{"compound": "hexagonal hafnium triiodide", "space_group": "P6_3/mcm", "method": "r2SCAN+D4, for the best-conducting or the mean polarisation", "interband onset energy (interband ε₂ = 1, best-conducting or average polarisation) [eV]": 0.41, "energy of the first plasmon for the polarisation of highest conductivity or averaged over polarisations [eV]": 1.65}
{"compound": "ZrF3", "space_group": "P63/mcm", "method": "r2SCAN, for the best-conducting or the mean polarisation", "interband onset energy (interband ε₂ = 1, best-conducting or average polarisation) [eV]": 0.31, "energy of the first plasmon for the polarisation of highest conductivity or averaged over polarisations [eV]": 3.75}
{"compound": "NaIn2S3", "space_group": "P-3m1", "method": "r2SCAN+rVV10, for the best-conducting or the mean polarisation", "interband onset energy (interband ε₂ = 1, best-conducting or average polarisation) [eV]": 1.23, "energy of the first plasmon for the polarisation of highest conductivity or averaged over polarisations [eV]": 1.69}
{"compound": "rhombohedral KSr3F6", "space_group": "R-3m", "method": "r2SCAN, for the best-conducting or the mean polarisation", "interband onset energy (interband ε₂ = 1, best-conducting or average polarisation) [eV]": 10.22, "energy of the first plasmon for the polarisation of highest conductivity or averaged over polarisations [eV]": 1.69}
{"compound": "SrAgO2", "space_group": "P4/mmm", "method": "r2SCAN+rVV10, for the best-conducting or the mean polarisation", "interband onset energy (interband ε₂ = 1, best-conducting or average polarisation) [eV]": 2.21, "energy of the first plasmon for the polarisation of highest conductivity or averaged over polarisations [eV]": 2.33}
{"compound": "RbSn2Sb2", "space_group": "R-3m", "method": "r2SCAN+rVV10, for the best-conducting or the mean polarisation", "interband onset energy (interband ε₂ = 1, best-conducting or average polarisation) [eV]": 0.41, "energy of the first plasmon for the polarisation of highest conductivity or averaged over polarisations [eV]": 11.50}
{"compound": "hexagonal CaGaSi", "space_group": "P-6m2", "method": "r2SCAN, for the best-conducting or the mean polarisation", "interband onset energy (interband ε₂ = 1, best-conducting or average polarisation) [eV]": 0.83}
{"compound": "BeAlB", "space_group": "F-43m", "method": "r2SCAN, for the best-conducting or the mean polarisation", "interband onset energy (interband ε₂ = 1, best-conducting or average polarisation) [eV]": 2.59}